DFT results

hydroxylated α-cristobalite SiO₂(101) (single silanols, 4.9 OH/nm²), band of the O-H stretch of weakly hydrogen-bonded OH bonded to Si (the lower in wavenumber of 2 such; one mode per cell) at the reacting site before the step O-H* + InMe3 → O-InMe2* + CH4, cell area 1.6 nm² by DFT (PBEsol) (remark: not checked against measurements; rough, from few k-points) → in-plane IR intensity per cell (x + y) 540 km/mol